## amorphous-phase InGaZnO$_4$, Zn atom (bonded to 4 O; 2.53 Å from the defect) at interstitial H (charge -1; as a hydroxyl; nearest metals In at 2.4 Å, Zn at 2.5 Å, Ga at 2.6 Å, Zn at 2.9 Å and In at 3.0 Å)
HSE06 on r2SCAN geometries results
remark: such values missed their lab check; a learned potential made the glass; the structure isn't a minimum in HSE06; it may ionize in a larger cell; metals trap two of the electrons, and in HSE06 such forms are almost never as stable as charge +1
⁶⁷Zn NQCC (C_Q): 21.7 MHz

## amorphous phase of In-Ga-Zn-O with 2:1:1 cation stoichiometry, Zn atom (bonded to 4 O; 3.01 Å from the defect) at an O vacancy holding one H (charge +1; as H on metal; the missing O was bonded to 1 Ga and 2 Zn; nearest metals Ga at 1.9 Å, Zn at 2.0 Å, Zn at 2.8 Å, Zn at 3.0 Å and Zn at 3.3 Å)
HSE06 on r2SCAN geometries results
remark: such values missed their lab check; a learned potential made the glass
⁶⁷Zn NQCC (C_Q): -19.7 MHz

## amorphous phase of In-Ga-Zn-O with 2:1:2 cation stoichiometry, Zn atom (bonded to 3 O; to 4 O without the defect; 1.49 Å from the defect) at an O vacancy (charge 0; the missing O was bonded to 1 In, 1 Ga and 2 Zn; nearest metals Zn at 1.5 Å, Ga at 1.7 Å, In at 1.9 Å, Zn at 2.6 Å and Zn at 3.6 Å)
LAK on r2SCAN geometries results
remark: such values missed their lab check; a learned potential made the glass; the sign means little, as η is near 1
⁶⁷Zn NQCC (C_Q): 8.2 MHz

## amorphous phase of In-Ga-Zn-O with 1:3:6 cation stoichiometry, Zn atom (bonded to 5 O; to 4 O without the defect; 3.76 Å from the defect) at interstitial H (charge -1; as H on metal; nearest metals Ga at 1.6 Å, Zn at 1.9 Å, Zn at 2.6 Å, Ga at 2.7 Å and Ga at 3.1 Å)
r2SCAN results
remark: such values missed their lab check; a learned potential made the glass; usually not the lowest form at this charge
⁶⁷Zn NQCC (C_Q): 23.5 MHz
η$_Q$: 0.61

## amorphous phase of In-Ga-Zn-O with 5:1:3 cation stoichiometry, Zn atom (bonded to 5 O at 1.99 to 2.14 Å), quenched, defect-free, sample ID 3
HSE06 on r2SCAN geometries results
remark: such values missed their lab check; a learned potential made the glass
⁶⁷Zn NQCC (C_Q): 16.8 MHz

## amorphous phase of In-Ga-Zn-O with 1:2:1 cation stoichiometry, Zn atom (bonded to 4 O; 3.44 Å from the defect) at an O vacancy (charge +2; the missing O was bonded to 1 In, 1 Ga and 1 Zn; nearest metals Zn at 2.1 Å, Ga at 2.7 Å, In at 2.9 Å, Zn at 3.4 Å and Ga at 3.5 Å)
HSE06 on r2SCAN geometries results
remark: such values missed their lab check; a learned potential made the glass; includes a lasting rearrangement of the glass
⁶⁷Zn NQCC (C_Q): 17.8 MHz

## amorphous Ga-Zn oxide (Ga:Zn = 1:5), Zn atom (bonded to 4 O; 2.73 Å from the defect) at an O vacancy holding one H (charge -1; as H on metal; the missing O was bonded to 1 Ga and 2 Zn; nearest metals Zn at 1.8 Å, Zn at 2.1 Å, Zn at 2.7 Å, Zn at 2.7 Å and Ga at 2.9 Å)
LAK on r2SCAN geometries results
remark: such values missed their lab check; a learned potential made the glass; metals trap two of the electrons, and in HSE06 such forms are almost never as stable as charge +1
⁶⁷Zn NQCC (C_Q): 22.0 MHz

## amorphous phase of In-Ga-Zn-O with 1:3:2 cation stoichiometry, Zn atom (bonded to 4 O at 1.98 to 2.07 Å), quenched, defect-free, sample ID 3
LAK on r2SCAN geometries results
remark: such values missed their lab check; a learned potential made the glass
⁶⁷Zn NQCC (C_Q): 13.7 MHz

## amorphous phase of In-Ga-Zn-O with 1:1:4 cation stoichiometry, Zn atom (bonded to 4 O; 3.82 Å from the defect) at an O vacancy holding one H (charge -1; as H on metal; the missing O was bonded to 1 In, 1 Ga and 2 Zn; nearest metals Zn at 1.6 Å, In at 1.6 Å, Zn at 2.1 Å, Zn at 2.4 Å and Ga at 2.9 Å)
r2SCAN results
remark: such values missed their lab check; a learned potential made the glass; it may ionize in a larger cell; metals trap two of the electrons, and in HSE06 such forms are almost never as stable as charge +1
⁶⁷Zn NQCC (C_Q): -15.0 MHz
η$_Q$: 0.67

## amorphous phase of In-Ga-Zn-O with 2:2:1 cation stoichiometry, Zn atom (bonded to 4 O at 1.91 to 2.06 Å), quenched, defect-free, sample ID 5
HSE06 on r2SCAN geometries results
remark: such values missed their lab check; a learned potential made the glass
⁶⁷Zn NQCC (C_Q): 15.2 MHz

## amorphous phase of In-Ga-Zn-O with 5:1:6 cation stoichiometry, Zn atom (bonded to 4 O; 3.34 Å from the defect) at an O vacancy holding one H (charge -1; as H on metal; the missing O was bonded to 1 In, 1 Ga and 2 Zn; nearest metals Zn at 1.9 Å, Ga at 1.9 Å, In at 2.2 Å, Zn at 2.3 Å and Zn at 3.4 Å)
LAK on r2SCAN geometries results
remark: such values missed their lab check; a learned potential made the glass; it may ionize in a larger cell; metals trap two of the electrons, and in HSE06 such forms are almost never as stable as charge +1
⁶⁷Zn NQCC (C_Q): 37.3 MHz

## amorphous phase of In-Ga-Zn-O with 1:1:2 cation stoichiometry, Zn atom (bonded to 4 O; 3.93 Å from the defect) at an O vacancy (charge 0; the missing O was bonded to 2 In and 2 Zn; nearest metals Zn at 1.7 Å, In at 1.7 Å, In at 2.3 Å, Zn at 3.0 Å and Ga at 3.5 Å)
LAK on r2SCAN geometries results
remark: such values missed their lab check; a learned potential made the glass; the structure isn't a minimum in HSE06
⁶⁷Zn NQCC (C_Q): -5.4 MHz